Hf₅N₃Zr (C2/m, no. 12) by r²SCAN -> total magnetic moment per atom 0.0 Bohr magnetons per atom
CaNa₁₀Sn₁₂ (I4̄3m, no. 217) by r2SCAN+rVV10 -> total magnetic moment per atom 0.0 Bohr magnetons per atom
Cu₂HgS₃SnTe (Cm, no. 8) by r²SCAN -> total magnetic moment per atom 0.0 Bohr magnetons per atom
La₄PbSe₃ (I4/mmm, no. 139) by r²SCAN -> total magnetic moment per atom 0.0 Bohr magnetons per atom
Ge₇O₂₀Ti₃ (Cmmm, no. 65) by r²SCAN -> total magnetic moment per atom 0.0 Bohr magnetons per atom
dysprosium digermanate (C2/m, no. 12) by HSE (remark: 4f moments left out) -> total magnetic moment per atom 0.0 Bohr magnetons per atom
thallium monochloride (Pm3̄m, no. 221) by PBE0 -> total magnetic moment per atom 0.0 Bohr magnetons per atom
As₂BaGa₂ (P2₁/c, no. 14) by HSE -> total magnetic moment per atom 0.0 Bohr magnetons per atom
ZrVO4 (I41/a) by r2SCAN+U (remark: the magnetic order is undecided) -> total magnetic moment per atom 0.2 Bohr magnetons per atom
F₆LaRb₃ (P2₁/c, no. 14) by r²SCAN -> total magnetic moment per atom 0.0 Bohr magnetons per atom
Ba₂BiLaO₆ (C2/m, no. 12) by r²SCAN -> total magnetic moment per atom 0.0 Bohr magnetons per atom
BiCu₃Ni₄O₁₂ (Im3̄, no. 204) by r²SCAN -> total magnetic moment per atom 0.2 Bohr magnetons per atom
Li₂Te₃Th (C2/m, no. 12) by r2SCANh -> total magnetic moment per atom 0.0 Bohr magnetons per atom
CuMg2InS4 (I-42m) by HSEsol -> total magnetic moment per atom 0.0 Bohr magnetons per atom
AsSc₃Te (P2₁/m, no. 11) by r2SCAN+rVV10 (remark: the magnetic order is undecided) -> total magnetic moment per atom 0.0 Bohr magnetons per atom
calcium trisulfide (Aea2, no. 41) by r2SCAN+rVV10 -> total magnetic moment per atom 0.0 Bohr magnetons per atom
LaSBr (Pbca) by HSE06+D3 -> total magnetic moment per atom 0.0 Bohr magnetons per atom
Ba2PtZn (R3m) by optB86b-vdW -> total magnetic moment per atom 0.0 Bohr magnetons per atom
GaTe₂Y₃ (C2/m, no. 12) by r²SCAN -> total magnetic moment per atom 0.0 Bohr magnetons per atom
Li5NbO5 (C2/m) by HSE -> total magnetic moment per atom 0.0 Bohr magnetons per atom
YAB (yttrium aluminium borate) (R32, no. 155) by r²SCAN -> total magnetic moment per atom 0.0 Bohr magnetons per atom
Ca₂Mo₃O₈ (P1̄, no. 2) by r2SCAN+U (remark: the magnetic order is undecided) -> total magnetic moment per atom 0.2 Bohr magnetons per atom
Al₂Mg₂Se₄Te (P3̄m1, no. 164) by rev-vdW-DF2 -> total magnetic moment per atom 0.0 Bohr magnetons per atom
BiSc3Te2 (R-3m) by r²SCAN -> total magnetic moment per atom 0.0 Bohr magnetons per atom
Cu₂In₄Sc₅ (Pbam, no. 55) by r²SCAN (remark: the magnetic order is undecided) -> total magnetic moment per atom 0.0 Bohr magnetons per atom
Co21Ge2B6 (Fm-3m) by r²SCAN -> total magnetic moment per atom 0.9 Bohr magnetons per atom [experimental value: saturation moment per atom = 0.406 μB (tau (Cr23C6 type), per Co atom, extrapolated to 0 K and infinite field)]
Ag₂CdSnTe₄ (I4̄, no. 82) by HSE -> total magnetic moment per atom 0.0 Bohr magnetons per atom
CaCu₂Ga₂ (P4/nmm, no. 129) by r²SCAN -> total magnetic moment per atom 0.0 Bohr magnetons per atom
NdO₆Pa₂ (P3̄m1, no. 164) by HSE (remark: 4f moments left out; the magnetic order is undecided) -> total magnetic moment per atom 0.1 Bohr magnetons per atom
LiPF6 (R-3) by r2SCAN+rVV10 -> total magnetic moment per atom 0.0 Bohr magnetons per atom
Cs3IO5 (Cmcm) by r2SCANh -> total magnetic moment per atom 0.0 Bohr magnetons per atom
Sn₂Te₅ (C2/m, no. 12) by HSEsol -> total magnetic moment per atom 0.0 Bohr magnetons per atom